Calculated properties

When C16H14CdN2O6 (C2/c) is calculated with r²SCAN+rVV10, the effective mass of electrons at an angle of 17° to the crystallographic c axis is 5.7 mₑ, the effective electron mass at 17° to the a* axis is 9.8 mₑ and the m$_e$*[010] is 15 mₑ.
When hexagonal Sr$_2$Ca$_3$Si$_7$ (P$\bar{6}$2m) is calculated with r2SCAN meta-GGA, the volume-normalised absorption cross-section of a small spherical particle in water over 400–700 nm is 9.9 μm²/μm³ and the volume-normalised absorption cross-section of a small spherical particle in water over 700–1350 nm is 7.5 μm²/μm³.
When Sc2Ni3Pt3 (Pmmm) is calculated with r2SCAN meta-GGA, the C44 is 107 GPa, the C55 is 111 GPa and the C66 is 126 GPa.
When monoclinic Sr$_8$Ca$_3$ (C2/m) is calculated with r2SCAN meta-GGA, the electronic DOS at the Fermi energy is 0.90 per eV per atom.